Computed values

Formula; Space group; Case; Functional; Remark; Result
Ge3 P4; P-43m, cubic; same cell size and shape as Si3P4; LDA; -; density of states within about 0.2 eV of the Fermi level 0.136 states/eV per atom
Fe5 Ga1; C2/m, monoclinic; +2.4% axial strain along [010] at fixed cross-section; PBEsol; -; "density of states within about 0.2 eV of the Fermi level 0.616 states/eV per atom; spin polarisation near the Fermi level 8.18 %; largest spin moment on one atom 2.321 μB; energy relative to the unstrained cell 6.681 meV/atom; uniaxial stress, positive in tension 7.899 GPa"
Cu1 Ni1 Ti1; I4mm, tetragonal; -; r²SCAN+rVV10; -; "density of states within about 0.2 eV of the Fermi level 0.419 states/eV per atom; mean Fermi velocity 3.891 10⁵ m/s"
Ba1 Mg1 Na2; Fm-3m, cubic; same cell size and shape as BaCa2Mg; PBEsol; -; "density of states within about 0.2 eV of the Fermi level 0.980 states/eV per atom; mean Fermi velocity 3.522 10⁵ m/s; Drude plasma energy (mean over directions) 3.393 eV; resistivity times mean free path, ρλ (mean over directions) 21.27 10⁻¹⁶ Ω m²"
F5 Se2 Si1; C2/m, monoclinic; under +0.75% shear between [100] and [010]; rVV10; -; "density of states within about 0.2 eV of the Fermi level 0.137 states/eV per atom; energy relative to the unstrained cell 0.084 meV/atom; shear stress 0.222 GPa"
CuAl2-type Zr2Ni; -; under uniaxial strain of +0.75% in the [110] direction; PBEsol; -; "density of states within about 0.2 eV of the Fermi level 1.034 states/eV per atom; energy relative to the unstrained cell 0.104 meV/atom; uniaxial stress, positive in tension 0.286 GPa"
Al1 Pd3 Zn2; Cmmm, orthorhombic; -; PBEsol; -; density of states within about 0.2 eV of the Fermi level 0.381 states/eV per atom
Ge3 Te4; R-3m, rhombohedral; -; LDA; doubtful; density of states within about 0.2 eV of the Fermi level 0.541 states/eV per atom